DFT results

| Crystal | Symmetry | Case | Theory | Remark | Result |
|---|---|---|---|---|---|
| ZrO2 | P42/nmc | As on O's site, with the pure elements as reservoirs | r²SCAN with HSE06 band edges | an unsure finite-size correction; not checked against measurements | defect formation energy at mid-gap 6.42 eV; preferred defect charge q with the electron chemical potential at mid-gap 7 e |
| ordered Ga0.125Al0.875N | Cm | Co_Al, an ordered alloy, on the 2a site with 4 N neighbours at a mean 1.90 Å, with the pure elements as reservoirs | r²SCAN with HSE06 band edges | not checked against measurements | defect formation energy at mid-gap 4.46 eV; preferred defect charge q with the electron chemical potential at mid-gap -1 e |
| B-tantalum(V) oxide | - | Al_Ta, with the pure elements as reservoirs | r²SCAN with HSE06 band edges | not checked against measurements | defect formation energy at mid-gap 2.82 eV; preferred defect charge q with the electron chemical potential at mid-gap -2 e |
| 3C-SiC | F-43m | Ba on Si's site, with the pure elements as reservoirs | rev-vdW-DF2 with HSE06 band edges | not converged with the cell's size; not checked against measurements | defect formation energy at mid-gap 9.32 eV; preferred defect charge q with the electron chemical potential at mid-gap 1 e |
| cuprite dicopper oxide | - | Ta_Cu, with the pure elements as reservoirs | r²SCAN with HSE06 band edges | not checked against measurements | defect formation energy at mid-gap 0.53 eV; preferred defect charge q with the electron chemical potential at mid-gap 0.00 e |
| rutile stannic oxide | - | N_i, with the pure elements as reservoirs | r²SCAN with HSE06 band edges | a lower state may be missing; not checked against measurements | defect formation energy at mid-gap 4.90 eV; preferred defect charge q with the electron chemical potential at mid-gap 2 e |
| ceria (cerium(IV) oxide) | - | Ta_Ce, with the pure elements as reservoirs | rev-vdW-DF2 with HSE06 band edges | not checked against measurements | defect formation energy at mid-gap 1.52 eV; preferred defect charge q with the electron chemical potential at mid-gap 1 e |
| rhombohedral lanthanum aluminum oxide | - | Ru_Al, with the pure elements as reservoirs | r²SCAN with HSE06 band edges | not checked against measurements | defect formation energy at mid-gap 6.66 eV; preferred defect charge q with the electron chemical potential at mid-gap 1 e |
| rhombohedral Sb2Te3 | R-3m | Mo on Sb's site, with the pure elements as reservoirs | r²SCAN+rVV10 with HSE06 band edges | an unsure finite-size correction; not checked against measurements | defect formation energy at mid-gap 0.37 eV; preferred defect charge q with the electron chemical potential at mid-gap 0.00 e |
| alpha-As2Te3 | C2/m | Sn on As's site, on the 4i site with 6 Te neighbours at a mean 2.87 Å, with the pure elements as reservoirs | r²SCAN+rVV10 with HSE06 band edges | not checked against measurements | defect formation energy at mid-gap -0.30 eV; preferred defect charge q with the electron chemical potential at mid-gap 1 e |
| Al7BN8 | Cm | Cl_i, an ordered alloy, with the pure elements as reservoirs | rev-vdW-DF2 with HSE06 band edges | a lower state may be missing; the guest may have taken a host atom's site; not checked against measurements | defect formation energy at mid-gap 3.29 eV; preferred defect charge q with the electron chemical potential at mid-gap 1 e |
| c-boron nitride | - | W_B, with the pure elements as reservoirs | HSE | a hybrid suits this metal reservoir poorly; not checked against measurements | defect formation energy at mid-gap 11.65 eV; preferred defect charge q with the electron chemical potential at mid-gap 1 e; charge-state +2 formation energy (E_F at the VB maximum) 7.54 eV; charge-state +1 formation energy (E_F at the VB maximum) 8.76 eV; charge-state 0 formation energy (E_F at the VB maximum) 12.96 eV; charge-state -1 formation energy (E_F at the VB maximum) 18.60 eV |
| ordered Hf0.5Zr0.5O2 | Cmmm | Ge_Zr, with the pure elements as reservoirs | r²SCAN with HSE06 band edges | not checked against measurements | defect formation energy at mid-gap 6.48 eV; preferred defect charge q with the electron chemical potential at mid-gap 0.00 e |
| wurtzite zinc(II) oxide | P6_3mc | Pt_Zn, with the pure elements as reservoirs | HSE | a hybrid suits this metal reservoir poorly; not checked against measurements | defect formation energy at mid-gap 4.74 eV; preferred defect charge q with the electron chemical potential at mid-gap 1 e; charge-state +2 formation energy (E_F at the VB maximum) 2.73 eV; charge-state +1 formation energy (E_F at the VB maximum) 3.46 eV; charge-state 0 formation energy (E_F at the VB maximum) 5.39 eV; charge-state -1 formation energy (E_F at the VB maximum) 7.77 eV |
| ferroelectric lithium tantalate | - | P_O, with the pure elements as reservoirs | r²SCAN with HSE06 band edges | not checked against measurements | defect formation energy at mid-gap 3.27 eV; preferred defect charge q with the electron chemical potential at mid-gap 5 e |
| β-molybdenum disilicide | P6_222 | Ru_i, with the pure elements as reservoirs | HSE | an unsure finite-size correction; a lower state may be missing; a hybrid suits this metal reservoir poorly; not checked against measurements | defect formation energy at mid-gap 4.10 eV; preferred defect charge q with the electron chemical potential at mid-gap -2 e; charge-state -2 formation energy (E_F at the VB maximum) 4.63 eV |
| rutile magnesium fluoride | P4_2/mnm | Cl_i, with the pure elements as reservoirs | r²SCAN with HSE06 band edges | a lower state may be missing; not checked against measurements | defect formation energy at mid-gap 3.22 eV; preferred defect charge q with the electron chemical potential at mid-gap -1 e |
| tungstic oxide | P2_1/c | Ge_W, in the growth that favours it most, with chemical potentials relative to the elements of -3.25 eV for Ge and -5.96 eV for W | r²SCAN with HSE06 band edges | not checked against measurements | defect formation energy at mid-gap 3.32 eV |
| tetragonal lead titanium oxide | - | Mo_Pb, with the pure elements as reservoirs | r²SCAN with HSE06 band edges | not checked against measurements | defect formation energy at mid-gap 0.56 eV; preferred defect charge q with the electron chemical potential at mid-gap 2 e |
| Pb2ZrTiO6 | R3m | vanadium (V, which isn't a vacancy) on Zr's site, with the pure elements as reservoirs | r²SCAN with HSE06 band edges | not checked against measurements | defect formation energy at mid-gap 2.78 eV; preferred defect charge q with the electron chemical potential at mid-gap 1 e |
| beta-silicon nitride | - | Zr_Si, with the pure elements as reservoirs | rev-vdW-DF2 with HSE06 band edges | not checked against measurements | defect formation energy at mid-gap 1.05 eV; preferred defect charge q with the electron chemical potential at mid-gap 0.00 e |
| zinc-blende GeSi | F-43m | Y on Ge's site, with the pure elements as reservoirs | rev-vdW-DF2 with HSE06 band edges | not converged with the cell's size; not checked against measurements | defect formation energy at mid-gap 1.71 eV; preferred defect charge q with the electron chemical potential at mid-gap -1 e |
| o-hafnium dioxide | Pca2_1 | W_i, with the pure elements as reservoirs | HSE | a lower state may be missing; a hybrid suits this metal reservoir poorly; not checked against measurements | defect formation energy at mid-gap 6.39 eV; preferred defect charge q with the electron chemical potential at mid-gap 2 e; charge-state +5 formation energy (E_F at the VB maximum) -7.24 eV; charge-state +4 formation energy (E_F at the VB maximum) -5.20 eV; charge-state +3 formation energy (E_F at the VB maximum) -2.49 eV; charge-state +2 formation energy (E_F at the VB maximum) 0.31 eV |
| orthorhombic tantalum(V) nitride | - | As_i, with the pure elements as reservoirs | HSE | a lower state may be missing; not checked against measurements | defect formation energy at mid-gap 1.08 eV; preferred defect charge q with the electron chemical potential at mid-gap 3 e; charge-state +3 formation energy (E_F at the VB maximum) -2.32 eV; charge-state +1 formation energy (E_F at the VB maximum) 1.19 eV; charge-state -1 formation energy (E_F at the VB maximum) 5.48 eV |
| corundum-type gallia | - | N_O, with the pure elements as reservoirs | r²SCAN with HSE06 band edges | not checked against measurements | defect formation energy at mid-gap 4.97 eV; preferred defect charge q with the electron chemical potential at mid-gap -1 e |
| cubic boron phosphide | - | Li_i, with the pure elements as reservoirs | HSE | a lower state may be missing; not checked against measurements | defect formation energy at mid-gap 1.19 eV; preferred defect charge q with the electron chemical potential at mid-gap 1 e; charge-state +1 formation energy (E_F at the VB maximum) 0.21 eV |
| zinc-blende indium(III) phosphide | - | Ba_In, with the pure elements as reservoirs | HSE | not checked against measurements | defect formation energy at mid-gap 1.14 eV; preferred defect charge q with the electron chemical potential at mid-gap -1 e; charge-state 0 formation energy (E_F at the VB maximum) 1.25 eV; charge-state -1 formation energy (E_F at the VB maximum) 1.84 eV |
| In3AlAs4 | P-43m | Sn on Al's site, an ordered alloy, with the pure elements as reservoirs | HSE | not checked against measurements | defect formation energy at mid-gap 0.92 eV; preferred defect charge q with the electron chemical potential at mid-gap 1 e; charge-state +1 formation energy (E_F at the VB maximum) 0.41 eV |
| α-Al2O3 | R-3c | Ca on Al's site, with the pure elements as reservoirs | rev-vdW-DF2 with HSE06 band edges | not checked against measurements | defect formation energy at mid-gap 2.41 eV; preferred defect charge q with the electron chemical potential at mid-gap -1 e |
| hexagonal lanthanum(III) oxide | P-3m1 | Ni_La, with the pure elements as reservoirs | rev-vdW-DF2 with HSE06 band edges | not checked against measurements | defect formation energy at mid-gap 7.73 eV; preferred defect charge q with the electron chemical potential at mid-gap -1 e |
| zinc-blende aluminum arsenide | F-43m | Gd_Al, with the pure elements as reservoirs | rev-vdW-DF2 with HSE06 band edges | the guest's 4f shell is frozen; not checked against measurements | defect formation energy at mid-gap 0.22 eV; preferred defect charge q with the electron chemical potential at mid-gap 0.00 e |
| indium gallium zinc oxide | R3m | La_In, with the pure elements as reservoirs | rev-vdW-DF2 with HSE06 band edges | not checked against measurements | defect formation energy at mid-gap -3.59 eV; preferred defect charge q with the electron chemical potential at mid-gap 0.00 e |